DFT results

Calculations on thermal NiSi ALD (substrate: Ni/Si-terminated NiSi(111), sequence: Ni(CH2CHCH2)Cp/purge/SiH3CH3/purge) (doses: 10 Pa for 2 s then 100 Pa for 10 s, with 5 s purges) with a mean-field microkinetic model on r2SCAN+rVV10//rev-vdW-DF2 (worse than guessing on published processes) (remark: this model missed its lab check; the model has no sink for the precursor's carbon, so any that stays limits growth; no growth of NiSi, with solid C favoured; that may be false, as this functional puts deposition too far uphill) yield a net Ni growth per cycle (100 °C) of 0.00 atoms/nm², a net Si growth per cycle (100 °C) of 0.00 atoms/nm², a net Ni growth per cycle (400 °C) of 0.00 atoms/nm² and a net Si growth per cycle (400 °C) of 0.00 atoms/nm².
With HISS, we obtain for V_O–F complex near the a-HfO2/a-InGa3Zn2O8 interface (0.7 Å into the amorphous InGa3Zn2O8 from interface 1) (remark: one site in one model; a nearby site is lower; a lower state of another sort isn't counted; a lower structure may be missing; not checked against measurements) a binding energy (positive if bound) relative to a free F atom (Fermi level at the VBM of amorphous InGa3Zn2O8) of 1.20 eV and a binding energy (positive if bound) relative to a free F atom (Fermi level at mid-gap of amorphous InGa3Zn2O8) of 3.11 eV.
With PBE0-D3(BJ), we obtain for gaseous BMe2I a dipole moment of 1.95 D, a HOMO energy of -7.23 eV, a calculated HOMO-LUMO gap of 6.09 eV, a zero-point energy of 202.5 kJ/mol, a standard entropy at 298 K of 340 J/(mol K) and a harmonic wavenumber of the strongest infrared band of 1054 cm-1.
Calculations on a Cu-for-Hf substitution (CuHf) in ordered Hf0.5Zr0.5O2 in Pc, #7 (polar orthorhombic phase, Hf and Zr in alternate (001) planes, charge -2, spin 1/2, about C1 symmetry, nucleus: Hf with 7 O at 2.04 to 2.30 Å, 3.65 Å from the atom with the most spin) with PBEsol on HSE06 geometries yield a net spin on the atom (in its Voronoi cell) of 0.003 electrons.
With harmonic transition-state theory on r2SCAN+rVV10//rev-vdW-DF2, we obtain for the reaction Ru(EtCp)(dmpd)* → Ru(CH3C(CH)CHC(CH2)CH3)(EtCp)* + H* on Ru(0001) precovered with 5.0 H per nm² (1.59 nm² cell, dmpd: 2,4-dimethylpentadienyl) (remark: the same calculation in rev-vdW-DF2 missed its lab check on clean surfaces' barriers; the search may have missed a lower arrangement of the layer; any barrier to entering the layer is left out; may be too fast, as any rise to the separated fragments isn't counted) a log10 of the reaction probability per collision from the gas (300 °C, if the layer doesn't block it) of 0.0.
Calculations on Si–O bond cleavage in the silicon oxynitride cluster model Si(OSiH3)2(NH2)-OSiH3 by H3PO4 in aqueous solution (3 further explicit waters, etchant at 1 mol/L, associative path) with ωB97M-V/SMD//B3LYP-D4 (remark: this method missed its lab check; probably overstates the barrier, as another protonated group would leave first) yield a Gibbs energy barrier at 25 °C (largest rise from the reactants or any minimum reached first) of 54.5 kJ/mol and a log10 of the Eyring rate per bond in s⁻¹ (25 °C, 1 mol/L of etchant) of 3.2.
With HSE06 on r2SCAN geometries, we obtain for an O atom (bonded to 3 In; 3.24 Å from the defect) at an O vacancy (charge +2; the missing O was bonded to 4 In; nearest metals In at 2.2 Å, In at 2.5 Å, In at 2.9 Å, In at 3.0 Å and In at 3.6 Å) in amorphous In2O3 (a-In2O3) (remark: such values missed their lab check; a learned potential made the glass) a quadrupole coupling C_Q of ¹⁷O of 6.24 MHz.
With scalar-relativistic ωB97M-V, we obtain for the Li–Sr pair (neutral atoms, isolated) (lowest electronic state found, spin-unrestricted) (remark: unlike r2SCAN's) a net number of unpaired spins (0.7 Å apart) of 1, a net number of unpaired spins (0.8 Å apart) of 1, a net number of unpaired spins (0.9 Å apart) of 1, a net number of unpaired spins (1 Å apart) of 1, a net number of unpaired spins (1.1 Å apart) of 1 and a net number of unpaired spins (1.2 Å apart) of 1.
Calculations on the gas-phase dissociative electron attachment e⁻ + InMeCl → InCl + CH3⁻ with PBE0-D3(BJ)//ωB97X-D3(BJ) (remark: not checked against measurements) yield a thermochemical threshold energy at 0 K of 0.69 eV.
Calculations on a free-standing (011) film of 8 cation layers cut from polar orthorhombic (Pca21) ZrO2 (polar axis c, 1×2 cell, with 1 × (OH⁻ added on the positive face and H⁺ added on the negative face) per 76 Å² cell) with one-shot HSE06 on r2SCAN+rVV10 orbitals and geometries (remark: this method missed its lab check; sensitive to the arrangement of H; the k-mesh can miss a band edge) yield an ionisation energy (from the bulk band edge, polarization's positive face) of 7.38 eV and an ionisation energy (from the bulk band edge, polarization's negative face) of 7.48 eV.
With a collision-limit estimate on ωB97M(2)//PBE0-D3(BJ), we obtain for the gas-phase reaction SiH3I → SiH3 + I (remark: not checked against measurements) a log10 of an upper bound on the high-pressure rate constant in s⁻¹ (200 °C) of -17.6, a log10 of an upper bound on the high-pressure rate constant in s⁻¹ (300 °C) of -11.6 and a log10 of an upper bound on the high-pressure rate constant in s⁻¹ (400 °C) of -7.5.
With HSE06 on r2SCAN geometries, we obtain for crystalline InP (F-43m) containing 6.25 S_P impurities per hundred P sites (1.2×10²¹ cm⁻³) (periodic array of neutral dopants, at the undoped r2SCAN+rVV10 lattice, no spin-orbit coupling) (remark: not checked against measurements; the sampled k-points may miss some valleys) a Fermi level above the conduction band edge (undoped host with as many electrons in jellium) of 1.104 eV.
With HSE06 ΔSCF on r2SCAN+rVV10 geometries, we obtain for a surface Zn atom (bonded to 3 O, and to N of the adsorbate; 1.5 Å below the adsorbate-free surface's top heavy atom) beside intact adsorbed SiH3(NMe2) on bare amorphous InGaZnO4 (coverage 0.86 per nm²) (remark: its lab check passed, but had no case like this; one small patch, and a learned potential made the glass; its calibration, in a metal, may not carry over; at best metastable, as a reacted form is lower) a core-level Zn 2p3/2 binding energy (from the vacuum level of the adsorbate-free surface, calibrated to one measured line) of 1027.44 eV.
With RPBE + dilute-defect thermodynamics, we obtain for Al vacancy in Al3Li in Pm-3m (remark: the same calculation in r2SCAN missed its lab check on diffusion in compounds) an effective (Arrhenius) formation energy at 300 °C (stoichiometric crystal) of 0.87 eV, an effective (Arrhenius) formation energy at 300 °C (0.2 at.% excess Al) of 0.88 eV and an effective (Arrhenius) formation energy at 300 °C (0.2 at.% excess Li) of 0.85 eV.
Calculations on the reaction chd* → cyclo[CH2CHCHCHCHCH]* + H* on Si-terminated C54-TiSi2(111) (chd: 1,3-cyclohexadiene) with rev-vdW-DF2 (remark: this method missed its lab check) yield an activation barrier from the adsorbed reactant of 0.74 eV and an energy of the transition state relative to the gas-phase reactant of -0.12 eV.
Calculations on the vapor-phase elimination of atomic I from SnClI2 to give SnClI with PBE0-D3(BJ)//ωB97X-D3(BJ) (remark: not checked against measurements) yield a bond dissociation energy at 0 K of 1.04 eV.
With transition-state theory on RPBE//r2SCAN+rVV10, we obtain for the etch step (*O)3SiF + HF(g) → (*O)2SiF2 + *OH (HF breaking the Si-O back bond) on hydroxylated low-cristobalite SiO2(101) with 4.9 non-geminal silanols per nm² (1.63 nm² cell) (remark: r2SCAN+rVV10 missed its lab check on barriers) a log10 of the rate of crossing the barrier in s⁻¹ (from the gas at 1 Torr, per free site, 25 °C) of -17.9, a log10 of the rate of crossing the barrier in s⁻¹ (from the gas at 1 Torr, per free site, 250 °C) of -9.2, a log10 of the rate of crossing the barrier in s⁻¹ (from the gas at 1 Torr, per free site, 600 °C) of -4.4, a log10 of the rate constant of crossing the barrier in s⁻¹ (from the adsorbed state, 25 °C) of -13.4, a log10 of the rate constant of crossing the barrier in s⁻¹ (from the adsorbed state, 250 °C) of -2.4 and a log10 of the rate constant of crossing the barrier in s⁻¹ (from the adsorbed state, 600 °C) of 3.4.
Calculations on the loss of one H atom from adsorbed CH3CH2CH2CH3 to the Pt(111) surface, leaving CH3CH2CH2CH2* and H* with rev-vdW-DF2 (remark: this method missed its lab check) yield an activation barrier from the adsorbed reactant of 0.66 eV and an energy of the transition state relative to the gas-phase reactant of 0.10 eV.
Calculations on interstitial W (W_i) in wurtzite cadmium sulphide in P63mc, #186 (in the growth that favours it most, with chemical potentials relative to the elements of 0 eV for W) with r2SCAN+rVV10 with HSE06 band edges (remark: a lower state may be missing; an unsure finite-size correction; not checked against measurements) yield a formation energy with Fermi level at valence band top (charge +5) of 1.07 eV, a formation energy with Fermi level at valence band top (charge +4) of 0.88 eV, a formation energy with Fermi level at valence band top (charge +3) of 0.54 eV and a formation energy with Fermi level in mid gap of 3.88 eV.
Calculations on the band of the Si-H stretch of SiH bonded to three Si (2 modes per cell) at the reacting site before the step Cl* + H* → HCl(g) (at two bonded surface atoms (Si-Cl and Ge-H)) on Si(110) covered with hydrogen except at the reacting site (1.3 nm² cell) with r2SCAN+rVV10 (remark: not checked against measurements; this method's intensities are noisy on Si and Ge, and weak ones by twofold or more) yield an infrared intensity (per cell, field normal to the surface) of 15 km/mol.
Calculations on the Σ25 (710)[001] symmetric tilt grain boundary in bcc Ta with r²SCAN yield a shortest Ta-Ta distance of 2.63 Å.
Calculations on Er on Ga's site in zinc-blende GaAs in F-43m (neutral, 1e20 defects/cm³) with PBEsol (partly with r2SCAN force constants) + T-matrix and Boltzmann transport (remark: the same calculation in r2SCAN missed its lab check; from a small supercell, whose images affect the defect strongly) yield a lattice thermal conductivity at 300 K (with only the defect's mass change) of 24.3 W/(m K) and a lattice thermal conductivity at 300 K (with only the defect's force-constant change) of 18.7 W/(m K).
Calculations on the gas-phase dissociative ionization e⁻ + SiF3(OtBu) → SiF2(OtBu)⁺ + F + 2 e⁻ with PBE0-D3(BJ)//ωB97X-D3(BJ) (remark: not checked against measurements) yield a thermochemical threshold energy at 0 K of 14.30 eV.
Calculations on a Si atom (bonded to 4 O at 1.60 to 1.67 Å; 4.3 Å from the defect's centre; 1.1 Å into the amorphous SiO2 from the interface) at an O vacancy with added N (charge +3; spin moment 2 μB; 0.2 Å into the amorphous InGaZnO4 from the interface) in a stack of amorphous SiO2 on amorphous InGaZnO4 with r2SCAN ΔSCF on HSE06 geometries (remark: atoms' shifts narrowly missed their lab check; one small model of the interface; the mean of any spin-split line; includes a wider rearrangement of the stack; atoms move off their sites; the frozen core made Si's shifts 12% too large in test molecules) yield a core-level Si 2p binding-energy shift (relative to the mean line inside the amorphous SiO2 without the defect) of 0.83 eV.
Calculations on the antiphase boundary with (110) as its boundary plane in zinc telluride in F-43m, #216 (after sliding sideways from the ideal structure) with PBEsol on r2SCAN geometries (remark: not checked against measurements) yield a fault energy of 1084 mJ/m².
Calculations on CH2CHC* → CHCHC* + H* on the Mo/N-terminated β-Mo2N(001) surface with harmonic transition-state theory on rev-vdW-DF2 (remark: this method missed its lab check on barriers) yield a log10 of the backward rate constant in s⁻¹ (300 °C, per site at unit coverages) of 5.9.
With harmonic transition-state theory on RPBE//rev-vdW-DF2, we obtain for SiH2F2* → SiH2F* + F* on the Si-terminated (10-11) surface of hexagonal MoSi2 a log10 of the forward rate constant in s⁻¹ (200 °C) of 0.3, a log10 of the forward rate constant in s⁻¹ (300 °C) of 2.2, a log10 of the forward rate constant in s⁻¹ (400 °C) of 3.5 and a log10 of the reaction probability per collision from the gas (300 °C) of -13.8.
Calculations on gaseous RuCl2(NH2)⁺ (triplet, cation of: amidodichlororuthenium) with r2SCAN-D4//ωB97X-D3(BJ) (remark: the singlet is spin-contaminated, so the true gap is probably about twice this) yield an electronic energy of the singlet relative to the triplet of 0.20 eV.
With r2SCAN+rVV10, we obtain for one Ni atom on free-standing monolayer 1H-MoSe2 with one Mo vacancy (remark: not checked against measurements; leaving the opening costs more) a barrier to pass through the sheet from where it lands of 0.18 eV.
With HSE06 (partly with r2SCAN force constants) + T-matrix and Boltzmann transport, we obtain for a Mo-for-Ga substitution (MoGa) in gallium(III) nitride (charge +1, 2 unpaired electrons, no free-carrier scattering, 1e20 defects/cm³) (remark: the same calculation in r2SCAN missed its lab check on dopants that give free carriers; the defect's scattering is probably a little low; leaves out scattering by the defect's spin or reorientation; from a small supercell, whose images affect the defect strongly) a lattice thermal conductivity at 300 K (perpendicular to c) of 150 W/(m K) and a lattice thermal conductivity at 300 K (along c) of 132 W/(m K).
Calculations on the gas-phase reaction Re(SiH3)(CO)5 → Re(CO)5 + SiH3 with ωB97M(2)//PBE0-D3(BJ) (remark: not checked against measurements) yield a bond dissociation enthalpy at 298 K of 302.1 kJ/mol.
With transition-state theory on r2SCAN+rVV10, we obtain for the reaction Mo(MeCp)(CO)2(NO) → O* + C8H7MoNO2* (Mo(MeCp)(CO)2(NO) = dicarbonyl(methylcyclopentadienyl)(nitrosyl)molybdenum) at a full inhibitor layer of bis(dimethylamino)dimethylsilane (bound by SiMe2(NMe2)2 → SiC6H17N2* + ½ H2; 2.0 per nm²) on bare Mo(110) (1.54 nm² cell, gas at 10 Pa) (remark: not checked against measurements; from a constrained structure, not a true saddle; the inhibitors move aside, over an unknown barrier; the top may be a constrained point on the way into the layer; with estimated vibrations) a Arrhenius activation energy of the reaction from the adsorbed state (250 °C) of 0.47 eV, a log10 of the prefactor of the reaction from the adsorbed state in s⁻¹ (250 °C) of 12.1, a log10 of the rate constant of the reaction from the adsorbed state in s⁻¹ (250 °C) of 7.5 and a log10 of the reaction probability per collision (250 °C) of -4.7.